Relaxed structures from a DFT study of Na on Zn's site at the Se core of the 30° Shockley partial in ZnSe (F-43m)

They can include metastable forms and reference structures, such as a clean host or a free molecule. Learned potentials proposed many of the starting structures, and made any amorphous part.

The defect in the dipole's cell (NaSe288Zn287, charge -1), relaxed in r2SCAN:
576
Lattice="21.4935 -19.6491 0.9503 20.2659 19.6491 -1.1305 0 0 16.0278" pbc="T T T"
Se 11.013 9.396 -0.541
Zn 27.251 10.276 -0.519
Se 27.253 12.698 -0.48
Se 15.707 6.126 -0.382
Zn 24.964 6.986 -0.41
Se 17.998 9.394 -0.378
Se 24.949 9.421 -0.427
Zn 13.336 10.188 -0.441
Zn 20.311 10.219 -0.375
Se 13.36 12.667 -0.437
Se 20.321 12.67 -0.351
Zn 15.692 13.464 -0.363
Zn 22.641 13.512 -0.382
Zn 22.729 3.694 -0.267
Se 22.674 6.139 -0.348
Zn 18.012 6.935 -0.348
Se 22.672 15.957 -0.31
Zn 18.079 16.76 -0.269
Se 25.255 -0.421 -0.069
Zn 20.615 0.412 -0.086
Zn 27.495 0.47 -0.091
Se 16.163 -3.682 0.13
Zn 18.447 -2.858 0.073
Zn 25.431 -2.88 0.121
Se 30.206 -3.622 0.231
Zn 11.569 -2.843 0.245
Se 13.926 -6.967 0.318
Zn 30.19 -6.129 0.323
Zn 9.306 -6.097 0.555
Se 9.277 -3.691 0.629
Zn 32.557 -2.915 0.573
Se 37.232 -3.718 0.66
Zn 4.74 -2.831 0.755
Se 39.683 -0.427 0.805
Se 4.819 -0.385 0.872
Se 32.768 -0.417 0.854
Zn 37.411 0.415 0.856
Zn 2.554 0.424 0.962
Se 37.583 2.863 1.059
Zn 5.128 3.675 1.187
Zn 33.086 3.796 1.202
Se 33.073 6.208 1.27
Na 9.811 0.198 1.437
Zn 30.744 0.673 1.404
Se 9.856 2.954 1.408
Zn 7.517 6.927 1.382
Se 30.757 3.036 1.453
Se 12.2 6.119 1.532
Zn 28.418 7.038 1.46
Se 28.415 9.456 1.471
Zn 26.087 13.508 1.534
Zn 12.176 3.615 1.578
Se 26.138 6.163 1.59
Zn 14.507 6.917 1.609
Se 14.509 9.391 1.571
Se 21.469 9.397 1.628
Zn 16.827 10.196 1.623
Zn 23.776 10.232 1.583
Se 16.846 12.66 1.641
Se 23.772 12.668 1.613
Se 16.959 2.854 1.724
Se 23.905 2.861 1.745
Zn 19.249 3.67 1.745
Zn 26.164 3.731 1.663
Se 19.191 6.125 1.665
Zn 21.49 6.949 1.654
Zn 19.17 13.483 1.657
Se 19.209 15.938 1.728
Zn 21.541 16.784 1.706
Se 21.795 -0.418 1.932
Se 28.712 -0.406 1.938
Zn 17.137 0.4 1.913
Zn 24.069 0.418 1.916
Se 14.873 -0.416 1.963
Se 24.249 -16.764 2.11
Zn 19.646 -15.945 2.134
Se 19.634 -3.68 2.086
Se 26.644 -3.672 2.146
Zn 14.967 -2.856 2.125
Zn 21.929 -2.869 2.079
Se 19.709 -13.493 2.208
Se 26.663 -13.495 2.222
Zn 22.037 -12.673 2.19
Se 22.049 -10.214 2.209
Zn 17.421 -9.384 2.244
Zn 24.373 -9.411 2.228
Se 17.39 -6.945 2.218
Se 24.361 -6.944 2.19
Zn 19.692 -6.128 2.173
Zn 26.679 -6.15 2.238
Zn 28.964 -2.895 2.192
Zn 15.131 -12.64 2.29
Se 15.113 -10.213 2.323
Se 29.018 -10.231 2.312
Se 31.357 -6.945 2.347
Zn 12.758 -6.124 2.324
Se 12.705 -3.713 2.266
Zn 31.344 -9.44 2.401
Zn 10.468 -9.383 2.478
Se 10.458 -6.969 2.526
Zn 33.693 -6.181 2.513
Se 33.735 -3.697 2.579
Se 5.813 -3.722 2.743
Zn 8.129 -2.854 2.703
Zn 36.09 -2.905 2.667
Se 36.231 -0.436 2.846
Zn 40.85 0.419 2.819
Zn 33.991 0.463 2.879
Se 1.362 -0.407 2.954
Zn 5.878 0.42 2.959
Zn 36.48 3.717 3.074
Se 7.995 -0.532 3.217
Se 6.252 2.878 3.204
Se 34.153 2.887 3.184
Zn 31.918 7.026 3.291
Zn 8.658 3.636 3.37
Se 8.652 6.135 3.415
Se 29.596 6.235 3.449
Zn 29.558 3.831 3.472
Zn 10.995 6.884 3.518
Se 11.009 9.385 3.47
Zn 27.243 10.261 3.489
Se 27.238 12.68 3.525
Se 13.424 2.814 3.622
Se 15.689 6.106 3.625
Zn 24.959 6.979 3.598
Se 17.989 9.382 3.63
Se 24.941 9.412 3.58
Zn 13.33 10.18 3.568
Zn 20.302 10.209 3.634
Se 13.357 12.661 3.572
Zn 15.688 13.461 3.645
Zn 22.631 13.501 3.627
Se 27.339 2.891 3.671
Zn 15.718 3.634 3.702
Zn 22.724 3.689 3.74
Se 22.669 6.133 3.659
Zn 17.996 6.921 3.661
Se 20.312 12.661 3.657
Se 22.654 15.944 3.699
Zn 18.074 16.76 3.74
Se 20.443 2.855 3.762
Se 11.408 -0.537 3.893
Se 18.332 -0.418 3.928
Se 25.254 -0.423 3.937
Zn 20.607 0.407 3.917
Zn 27.495 0.468 3.915
Zn 13.601 0.351 3.961
Se 20.766 -16.775 4.131
Zn 23.111 -15.948 4.117
Se 16.159 -3.687 4.134
Se 23.125 -3.683 4.096
Zn 18.443 -2.864 4.08
Zn 25.43 -2.881 4.127
Se 23.179 -13.486 4.191
Zn 18.573 -12.663 4.218
Zn 25.521 -12.691 4.228
Se 18.574 -10.216 4.242
Se 25.535 -10.217 4.238
Zn 20.89 -9.4 4.212
Se 20.868 -6.946 4.179
Zn 16.215 -6.122 4.223
Zn 23.178 -6.142 4.184
Se 30.206 -3.624 4.239
Se 16.253 -13.493 4.282
Zn 13.949 -9.389 4.334
Zn 27.865 -9.426 4.31
Se 13.923 -6.965 4.321
Se 27.867 -6.939 4.257
Zn 30.189 -6.131 4.333
Zn 11.553 -2.865 4.326
Se 11.635 -10.206 4.464
Zn 9.299 -6.163 4.559
Se 9.284 -3.768 4.643
Zn 32.557 -2.916 4.581
Se 37.228 -3.721 4.669
Zn 4.72 -2.847 4.765
Se 39.679 -0.427 4.815
Se 4.696 -0.407 4.944
Se 32.769 -0.418 4.861
Zn 37.408 0.414 4.864
Zn 2.463 0.438 5.009
Zn 9.445 0.231 5.116
Se 37.58 2.861 5.066
Zn 5.117 3.671 5.209
Zn 33.086 3.795 5.209
Se 33.073 6.207 5.276
Zn 30.745 0.671 5.41
Se 9.808 2.753 5.377
Zn 7.513 6.911 5.421
Se 30.757 3.035 5.459
Se 12.163 6.043 5.537
Zn 28.416 7.031 5.467
Se 28.413 9.448 5.478
Zn 26.097 13.522 5.543
Zn 12.152 3.522 5.586
Se 26.136 6.159 5.597
Zn 14.473 6.874 5.614
Se 14.492 9.358 5.578
Se 21.469 9.396 5.635
Zn 16.81 10.177 5.629
Zn 23.777 10.235 5.591
Se 16.836 12.644 5.648
Se 23.779 12.673 5.619
Se 16.95 2.847 5.724
Zn 19.241 3.666 5.749
Zn 26.163 3.728 5.67
Se 19.187 6.121 5.671
Zn 21.487 6.948 5.66
Zn 19.159 13.472 5.665
Se 19.198 15.929 5.736
Zn 21.53 16.772 5.715
Se 23.904 2.858 5.751
Se 21.794 -0.42 5.933
Se 28.713 -0.407 5.944
Zn 17.129 0.394 5.911
Zn 24.067 0.416 5.92
Se 14.869 -0.43 5.957
Se 24.23 -16.758 6.126
Zn 19.643 -15.945 6.142
Se 19.634 -3.683 6.091
Zn 14.972 -2.866 6.135
Zn 21.929 -2.871 6.084
Se 19.707 -13.493 6.214
Se 26.656 -13.501 6.242
Zn 22.036 -12.674 6.198
Se 22.048 -10.215 6.216
Zn 17.42 -9.387 6.249
Zn 24.372 -9.412 6.236
Se 17.39 -6.948 6.223
Se 24.36 -6.945 6.196
Zn 26.678 -6.151 6.246
Zn 19.692 -6.131 6.178
Se 26.643 -3.674 6.152
Zn 28.964 -2.896 6.199
Zn 15.13 -12.641 6.296
Se 15.11 -10.213 6.327
Se 29.016 -10.245 6.331
Zn 12.76 -6.152 6.34
Se 12.721 -3.744 6.301
Zn 31.34 -9.448 6.41
Se 31.354 -6.952 6.356
Zn 10.469 -9.402 6.489
Se 10.46 -6.992 6.539
Zn 33.69 -6.185 6.521
Se 33.733 -3.7 6.587
Zn 8.154 -2.808 6.64
Se 5.838 -3.704 6.744
Zn 36.088 -2.906 6.676
Zn 40.82 0.422 6.845
Se 36.23 -0.438 6.855
Zn 6.017 0.344 6.888
Zn 33.99 0.461 6.887
Se 1.322 -0.419 6.994
Se 8.232 -0.457 7.07
Zn 36.479 3.715 7.081
Se 6.257 2.833 7.209
Se 34.151 2.886 7.192
Zn 31.919 7.021 7.3
Zn 8.66 3.498 7.389
Se 8.669 6.035 7.418
Zn 29.558 3.829 7.479
Se 29.597 6.233 7.457
Zn 10.988 6.86 7.522
Se 11.004 9.362 7.474
Zn 27.244 10.263 7.494
Se 27.241 12.683 7.532
Se 13.428 2.794 7.634
Se 15.685 6.101 7.63
Zn 24.959 6.979 7.603
Se 17.987 9.38 7.635
Se 24.942 9.413 7.587
Zn 13.325 10.167 7.572
Zn 20.3 10.208 7.639
Se 13.353 12.65 7.578
Zn 22.634 13.5 7.632
Se 27.34 2.891 7.678
Zn 15.717 3.63 7.703
Zn 22.724 3.689 7.745
Se 22.669 6.133 7.665
Zn 17.993 6.918 7.665
Se 20.313 12.66 7.662
Zn 15.683 13.454 7.651
Se 22.661 15.944 7.702
Zn 18.072 16.755 7.75
Se 20.443 2.855 7.765
Se 11.44 -0.523 7.894
Se 18.336 -0.419 7.924
Se 25.257 -0.422 7.94
Zn 20.61 0.407 7.919
Zn 27.497 0.468 7.921
Zn 13.644 0.318 7.971
Se 20.759 -16.774 8.142
Zn 23.104 -15.946 8.135
Se 16.168 -3.692 8.142
Se 23.126 -3.683 8.1
Zn 18.449 -2.866 8.086
Zn 25.43 -2.88 8.132
Se 23.172 -13.485 8.204
Zn 18.572 -12.665 8.225
Zn 25.513 -12.691 8.241
Se 18.573 -10.219 8.247
Se 25.531 -10.217 8.248
Zn 20.888 -9.401 8.218
Se 20.868 -6.948 8.184
Zn 16.219 -6.128 8.23
Zn 23.178 -6.142 8.189
Se 30.204 -3.626 8.246
Se 16.251 -13.495 8.287
Zn 13.952 -9.397 8.344
Zn 27.862 -9.428 8.322
Se 13.929 -6.975 8.337
Se 27.865 -6.941 8.265
Zn 30.187 -6.134 8.34
Zn 11.564 -2.856 8.329
Se 11.637 -10.212 8.477
Zn 9.299 -6.149 8.556
Se 9.282 -3.753 8.609
Zn 32.555 -2.918 8.588
Se 37.226 -3.727 8.676
Zn 4.728 -2.854 8.767
Se 39.668 -0.432 8.838
Se 4.779 -0.411 8.896
Se 32.768 -0.42 8.869
Zn 37.4 0.414 8.879
Zn 2.53 0.425 8.986
Se 37.577 2.862 9.076
Zn 5.133 3.661 9.21
Zn 33.086 3.794 9.218
Se 33.072 6.206 9.287
Zn 30.744 0.671 9.419
Se 9.887 2.756 9.443
Zn 7.527 6.878 9.406
Se 30.756 3.034 9.467
Se 12.182 6.071 9.548
Zn 28.418 7.036 9.473
Se 28.415 9.453 9.485
Zn 12.204 3.572 9.604
Se 26.138 6.162 9.603
Zn 14.493 6.89 9.623
Se 14.499 9.369 9.585
Se 21.47 9.397 9.64
Zn 16.817 10.184 9.636
Zn 23.777 10.233 9.597
Se 23.777 12.67 9.626
Zn 26.094 13.512 9.551
Zn 10.075 0.24 9.704
Se 16.958 2.851 9.728
Zn 26.165 3.731 9.676
Se 19.189 6.124 9.675
Zn 21.489 6.949 9.666
Se 16.841 12.65 9.654
Zn 19.166 13.477 9.671
Se 19.21 15.933 9.742
Zn 21.544 16.778 9.72
Se 23.907 2.861 9.756
Zn 19.249 3.669 9.754
Se 21.805 -0.419 9.932
Zn 17.162 0.401 9.916
Zn 24.076 0.419 9.924
Se 14.908 -0.436 9.963
Se 28.711 -0.406 9.952
Se 24.249 -16.767 10.129
Se 19.641 -3.685 10.096
Zn 14.989 -2.873 10.146
Zn 21.934 -2.87 10.09
Zn 19.64 -15.944 10.154
Se 19.702 -13.493 10.224
Se 26.662 -13.51 10.242
Zn 22.029 -12.671 10.209
Se 22.044 -10.213 10.225
Zn 24.366 -9.409 10.243
Se 17.396 -6.953 10.229
Se 24.357 -6.942 10.203
Zn 19.696 -6.132 10.185
Se 26.641 -3.67 10.159
Zn 28.962 -2.895 10.205
Zn 15.131 -12.648 10.303
Se 29.02 -10.27 10.329
Se 15.115 -10.222 10.334
Zn 17.423 -9.392 10.257
Zn 12.76 -6.152 10.349
Zn 26.674 -6.146 10.25
Se 12.728 -3.74 10.302
Zn 31.339 -9.457 10.413
Se 31.353 -6.959 10.361
Zn 10.469 -9.393 10.495
Se 10.457 -6.979 10.542
Zn 33.688 -6.189 10.526
Se 33.732 -3.704 10.593
Zn 8.148 -2.849 10.608
Zn 36.087 -2.909 10.683
Se 5.831 -3.716 10.751
Zn 40.854 0.418 10.843
Se 36.225 -0.44 10.867
Zn 6.032 0.387 10.865
Zn 33.987 0.461 10.897
Se 8.207 -0.508 11.011
Se 1.366 -0.413 10.982
Zn 36.479 3.716 11.091
Se 6.289 2.853 11.214
Se 34.151 2.886 11.201
Zn 31.916 7.027 11.308
Zn 8.699 3.521 11.423
Se 8.678 6.051 11.426
Zn 29.558 3.831 11.487
Se 29.596 6.236 11.464
Zn 10.997 6.873 11.536
Se 11.008 9.372 11.481
Zn 27.248 10.27 11.501
Se 27.248 12.69 11.541
Se 15.699 6.113 11.639
Zn 24.963 6.984 11.61
Se 17.994 9.388 11.642
Se 24.946 9.419 11.594
Zn 13.33 10.175 11.58
Zn 20.308 10.215 11.646
Se 13.357 12.656 11.584
Zn 22.641 13.508 11.639
Se 13.456 2.821 11.65
Se 27.339 2.893 11.685
Zn 15.749 3.643 11.717
Se 22.673 6.139 11.671
Zn 18.005 6.928 11.673
Se 20.32 12.667 11.669
Zn 15.688 13.459 11.658
Se 22.675 15.953 11.71
Se 20.452 2.86 11.771
Zn 22.731 3.695 11.751
Zn 18.079 16.758 11.754
Se 11.453 -0.467 11.87
Se 18.374 -0.42 11.918
Zn 13.693 0.354 11.948
Zn 20.64 0.414 11.923
Zn 27.495 0.469 11.929
Se 25.254 -0.419 11.95
Se 20.769 -16.776 12.146
Zn 23.114 -15.952 12.135
Se 16.18 -3.698 12.148
Se 23.125 -3.679 12.111
Zn 18.46 -2.867 12.092
Zn 25.429 -2.878 12.141
Se 23.175 -13.488 12.206
Zn 18.571 -12.663 12.235
Zn 25.514 -12.691 12.238
Se 25.531 -10.216 12.248
Zn 20.887 -9.398 12.228
Se 20.867 -6.945 12.195
Zn 16.226 -6.132 12.235
Zn 23.177 -6.139 12.198
Se 16.251 -13.495 12.298
Se 18.573 -10.217 12.258
Zn 13.954 -9.407 12.348
Zn 27.861 -9.425 12.309
Se 13.938 -6.988 12.333
Se 27.865 -6.939 12.264
Zn 30.188 -6.132 12.342
Se 30.204 -3.625 12.251
Zn 11.55 -2.853 12.299
Se 11.634 -10.204 12.486
Zn 9.307 -6.138 12.567
Se 9.278 -3.737 12.612
Zn 32.555 -2.917 12.594
Se 37.231 -3.723 12.682
Zn 4.744 -2.837 12.775
Se 39.683 -0.429 12.835
Se 4.82 -0.393 12.893
Se 32.765 -0.419 12.877
Zn 37.411 0.414 12.88
Zn 2.56 0.425 12.988
Se 37.583 2.862 13.081
Zn 5.139 3.671 13.213
Zn 33.085 3.796 13.225
Se 33.072 6.208 13.293
Zn 30.742 0.673 13.426
Zn 7.516 6.926 13.39
Se 9.904 2.775 13.473
Se 30.756 3.036 13.475
Zn 28.418 7.039 13.481
Se 28.416 9.456 13.492
Zn 12.22 3.59 13.625
Se 12.19 6.088 13.558
Se 26.139 6.164 13.61
Zn 14.502 6.902 13.631
Se 14.505 9.379 13.592
Se 21.476 9.404 13.648
Zn 16.823 10.191 13.643
Zn 23.783 10.242 13.605
Se 23.784 12.679 13.634
Zn 26.1 13.524 13.558
Se 16.976 2.861 13.741
Zn 26.165 3.733 13.684
Se 19.199 6.133 13.683
Zn 21.498 6.957 13.673
Se 16.845 12.656 13.661
Zn 19.17 13.481 13.677
Se 19.214 15.937 13.748
Zn 21.547 16.782 13.725
Zn 10.175 0.269 13.801
Se 23.906 2.863 13.765
Zn 19.263 3.68 13.763
Se 14.97 -0.429 13.917
Zn 17.211 0.411 13.901
Zn 24.072 0.42 13.938
Se 21.799 -0.415 13.953
Se 28.71 -0.406 13.959
Se 24.258 -16.764 14.132
Se 19.639 -3.679 14.11
Zn 14.983 -2.866 14.14
Zn 21.933 -2.866 14.101
Zn 19.646 -15.945 14.157
Se 19.706 -13.493 14.23
Se 26.663 -13.498 14.241
Zn 22.035 -12.673 14.213
Se 22.047 -10.213 14.231
Zn 24.37 -9.409 14.247
Se 17.393 -6.947 14.243
Se 24.359 -6.942 14.21
Zn 19.694 -6.128 14.196
Se 26.642 -3.671 14.166
Zn 28.963 -2.895 14.212
Zn 15.131 -12.643 14.314
Se 15.113 -10.216 14.347
Se 29.018 -10.234 14.324
Zn 17.421 -9.387 14.267
Zn 12.767 -6.16 14.335
Zn 26.677 -6.148 14.256
Se 12.732 -3.755 14.264
Zn 31.343 -9.441 14.417
Se 31.356 -6.946 14.366
Zn 10.466 -9.379 14.506
Zn 33.692 -6.181 14.532
Se 10.456 -6.964 14.557
Se 33.735 -3.697 14.599
Zn 8.162 -2.839 14.635
Zn 36.09 -2.905 14.688
Se 5.841 -3.702 14.762
Zn 40.861 0.42 14.844
Se 36.23 -0.437 14.868
Zn 6.053 0.421 14.882
Zn 33.99 0.463 14.9
Se 8.229 -0.49 15.016
Se 1.374 -0.41 14.976
Zn 36.481 3.716 15.096
Se 6.298 2.883 15.217
Se 34.153 2.887 15.206
Zn 31.918 7.029 15.313
Zn 8.699 3.637 15.418
Se 8.667 6.138 15.406
Zn 29.558 3.833 15.494
Se 29.597 6.237 15.471
Zn 11.004 6.901 15.542
Se 11.639 -0.525 15.695
Se 13.468 2.837 15.662
Se 27.339 2.893 15.693
Zn 15.754 3.659 15.724
Se 20.449 2.86 15.783
Zn 13.788 0.372 15.909
Se 18.34 -0.41 15.952
Zn 23.117 -15.95 16.137
Se 23.126 -3.681 16.119
Se 20.772 -16.775 16.151
Se 23.179 -13.487 16.212
Zn 18.573 -12.663 16.241
Zn 25.519 -12.687 16.244
Zn 20.89 -9.398 16.234
Se 20.869 -6.945 16.202
Zn 16.216 -6.119 16.245
Zn 23.179 -6.14 16.206
Se 16.253 -13.494 16.304
Se 18.575 -10.216 16.265
Se 25.534 -10.213 16.255
Zn 27.864 -9.42 16.321
Se 27.867 -6.934 16.273
Zn 13.952 -9.389 16.359
Se 11.636 -10.203 16.488
